Simulation summary

TiPdAu (I4mm, No. 107), -2% uniaxial strain along [110] | LDA | density of states within about 0.2 eV of the Fermi level 0.538 states/eV per atom | mean Fermi velocity 3.584 10⁵ m/s | energy relative to the unstrained cell 5.555 meV/atom | uniaxial stress, positive in tension -5.806 GPa
Sr2Pd4ZnGe3 (P-4m2, No. 115), on the lattice of Sr2Pd4ZnSi3 | r²SCAN | density of states within about 0.2 eV of the Fermi level 0.465 states/eV per atom
HfNi2Al5 (I4/mmm) | HSE | density of states within about 0.2 eV of the Fermi level 0.206 states/eV per atom
Sc4RhCo2Hg (R-3m), -2.4% biaxial strain in the (0001) plane | HSE | density of states within about 0.2 eV of the Fermi level 0.402 states/eV per atom | spin polarisation near the Fermi level -0.91 % | largest spin moment on one atom 1.777 μB